Simulation summary

With r2SCAN, we obtain for interstitial In in TaSi2 (space group P6222) (remark: not checked against measurements; it pushes an atom of Si off its site) a solution energy of In relative to bulk In of 5.75 eV. With r2SCAN, we obtain for a Li dopant on a Ga site complexed with H in an interstitial position (Li_Ga–Hᵢ) in wurtzite GaN (space group P6₃mc, hexagonal) (charge -1, atom: Li with 1 H at 1.81 Å, 3 N at 1.92 Å and 3 Ga at 2.66 Å, part of the defect) a ground-state Bader charge of Li of 0.82 e. Calculations on the reaction O(surface) + F2(g) → 2 F(surface) + 1/2 O2(g) on fluorinated hexagonal La₂O₃(0001) with F in a reconstructed form, after substituting 2 F for each of 3.3 O per nm² (surface unit cell of 1.20 nm²) with RPBE//r2SCAN+rVV10 (remark: not checked against measurements; a rebuilt layer, which a real surface needn't reach; the slab may be too thin) yield an average ΔE of reaction over the coverage range from zero to the present coverage of -4.70 eV. Calculations on interstitial O atom in the vicinity of the a-HfO₂/a-SiO₂ interface (5.3 Å from interface 1 in a-HfO₂, bonded to 2 O for q = +2 and to 3 Hf for q = -2, EF at the VBM of a-HfO₂, relative to O₂ molecules) with HSE06 (remark: one site in one model; the defect moves or rebonds away from this site; not converged with the cell's size; not checked against measurements) yield an E^f (q = 0) of 1.08 eV. Calculations on Fe-doped rocksalt AlN with 4.17% of the cation sites substituted (cell and ions relaxed to zero stress, single Al₄₆Fe₂N₄₈ SQS cell) with LDA (remark: not checked against measurements) yield an a-axis lattice constant of 4.007 Å. With harmonic transition-state theory on r2SCAN+rVV10//rev-vdW-DF2, we obtain for bond cleavage in HCOOH* yielding COOH* and H* on the (211) facet of Rh after preadsorption of 1.7 C5H4Et per nm² (1.78 nm² surface supercell) (remark: the same calculation in rev-vdW-DF2 missed its lab check on clean surfaces' barriers; the slab's lower magnetic state isn't used) a decadic logarithm of the forward rate coefficient in s⁻¹ at 200 °C of 12.2, a decadic logarithm of the forward rate coefficient in s⁻¹ at 300 °C of 12.2, a decadic logarithm of the forward rate coefficient in s⁻¹ at 400 °C of 12.2 and a base-10 logarithm of the per-site reverse rate constant in s⁻¹ at 300 °C and unit coverages of 5.2. Calculations on an O atom (bonded to 2 In and 2 Zn; 3.54 Å from the defect) at interstitial H (charge +1; as a hydroxyl; nearest metals In at 2.4 Å, Zn at 2.4 Å, Zn at 2.5 Å, Zn at 2.6 Å and Zn at 2.7 Å) in amorphous mixed oxide of indium, gallium and zinc in the atomic proportions 2:1:3 with LAK on r2SCAN geometries (remark: such values missed their lab check; a learned potential made the glass) yield a ¹⁷O quadrupole coupling constant (C_Q) of -2.29 MHz. With rev-vdW-DF2, we obtain for Si3H8 adsorbed on Si-terminated CoSi2(111) precovered with 1.3 iPr-amd per nm² (1.49 nm² cell, iPr-amd: N,N'-diisopropylacetamidinate) (remark: this method missed its lab check on clean surfaces) an adsorption energy E_ads (negative = bound) of -0.40 eV.